Simulation summary

When SrSiV<sub>2</sub>O<sub>8</sub> in P-3 is calculated with r2SCAN meta-GGA, the volume is 13 Å³ per atom.
When RuPt in P4/nmm is calculated with DFT (PBEsol), the formation energy is 0.0 eV per atom.
We ran N12-SX on a free-standing 2D crystal of RhPoAt in C2/m (number of layers: 3) and found that its ionization potential is 4.3 eV.
When chlorine replacing fluorine (next to 6 K) in FrK<sub>2</sub>F<sub>3</sub> in P-3m1 (8.33% Cl doping) is calculated with DFT (PBEsol), the calculated widest gap near the Fermi level is 4.993 eV and the calculated gap between filled and empty levels is 4.993 eV.
When a neutral Pd vacancy (next to 2 Fe, 8 Pd and 2 Ti) in Ti3FePd12 in P-6m2 (48-atom cell, from the pure elements) is calculated with DFT (PBEsol), the formation energy is 2.1 eV.
We ran r2SCAN meta-GGA on InGa3Al2N6 in R3 and found that its lattice constant a is 5.579 Å, its lattice constant c is 15.60 Å, its density is 5.473 g/cm³, its mean distance to the nearest neighbour is 1.928 Å and its mean distance from Al to its 4 nearest neighbours is 1.893 Å.
When chlorine replacing sulfur (site 1 of 3) in HfSnS<sub>3</sub>Se in P-1 (1/12 substitution) is calculated with r²SCAN+rVV10, the calculated widest gap near the Fermi level is 0.589 eV and the calculated gap between filled and empty levels is 0.000 eV.
When a (001) thin film of manganese disilicide (thickness ~15 Å, Au replacing the outermost Si atoms) is calculated with DFT-LDA, the density of states within about 0.2 eV of the Fermi level is 0.683 states/eV per atom, the spin polarisation near the Fermi level is 4.93 % and the largest spin moment on one atom is 1.634 μB.
We ran PET-OMat-S (machine-learned potential) on CuGaGe<sub>3</sub> in P3<sub>1</sub>21 and found that its elastic Debye temperature is 233.5 K.
When Nb<sub>4</sub>O<sub>5</sub> in P4<sub>2</sub>/nmc is calculated with BEEF-vdW, the density of states within about 0.4 eV of the Fermi level is 0.326 states/eV per atom.
We ran DFT (PBEsol) on the (110) surface of Ca3Mg2Ag in P4/mmm (7.9 Å film) and found that its density of states within about 0.2 eV of the Fermi level is 0.882 states/eV per atom.
We ran HSE06 hybrid DFT on Ag<sub>3</sub>Al<sub>5</sub> (010) in Cm (4.4-Å-thick slab) and found that its work function is 4.3 eV.
When 4H-silver (10-11) (11.4-Å-thick slab) is calculated with r²SCAN+D3(BJ), the density of states within about 0.2 eV of the Fermi level is 0.290 states/eV per atom.
We ran HSE06 hybrid DFT on neutral antisite gold on the platinum sublattice (site 3 of 3) in La<sub>4</sub>Pt<sub>3</sub>Au in Pmm2 (32-atom host supercell, chemical potentials taken from the elemental phases) (remark: doubtful: it includes the strain energy of another functional's geometry) and found that its formation energy is 0.8 eV.
We ran DFT-LDA on neutral antisite aluminum on the arsenic sublattice (site 2 of 5) in GaAl<sub>5</sub>PAs<sub>5</sub> in Pmm2 (24-atom host supercell, chemical potentials taken from the elemental phases) (remark: doubtful: it includes the strain energy of another functional's geometry) and found that its formation energy is 2.9 eV.
We ran PET-OMat-S+D3(BJ) (machine-learned potential) on a free-standing 2D crystal of germanium diarsenide in Pbam (1 layer thick) and found that its cleavage energy is 0.4 J/m².
We ran DFT (PBEsol) on the (111) face of cesium hexabromotungstate(IV) in Fm-3m (12.2-Å-thick slab) and found that its surface energy is 0.1 J/m².
We ran r2SCAN meta-GGA on a neutral vacancy on the hafnium sublattice in HfTi<sub>2</sub>C<sub>3</sub> in I4/mmm (30-atom host supercell, chemical potentials taken from the elemental phases) and found that its formation energy is 9.4 eV.
We ran r2SCAN meta-GGA on Ni<sub>2</sub>HfGe<sub>2</sub> in I4/mmm and found that its volume is 14 Å³ per atom.
We ran r²SCAN+SOC on Sc<sub>3</sub>Zr in C2/m and found that its density of states within about 0.4 eV of the Fermi level is 1.495 states/eV per atom.
We ran r2SCAN meta-GGA on MoNi<sub>4</sub> in C2/m and found that its density of states within about 0.4 eV of the Fermi level is 1.154 states/eV per atom, its spin polarisation near the Fermi level is -52.43 %, its shear modulus (Hill average) is 71.43 GPa, its Young's modulus (Hill average) is 192.9 GPa, its largest spin moment on one atom is 0.801 μB and its Poisson's ratio (Hill average) is 0.350. When Ni0.8Mo0.2 (alloy, Fm-3m) is measured, the Young's modulus is 189 GPa (film, electrodeposited, 29 wt% Mo, about 6 nm grains, nanoindentation).
When Pt<sub>3</sub>Zn<sub>2</sub> (10-11) in R-3m (9.7-Å-thick slab) is calculated with HSE06 hybrid DFT, the calculated band gap is 0.0 eV.
When Sc<sub>4</sub>GeTe<sub>4</sub> (110) in C2/m (11.3-Å-thick slab) is calculated with HSE06 hybrid DFT, the calculated band gap is 0.8 eV.
When a neutral In vacancy in Co3In2O8 in C2/m (26-atom cell, from the pure elements) is calculated with HSE06 hybrid DFT (remark: doubtful: it includes the strain energy of another functional's geometry), the formation energy is 6.7 eV.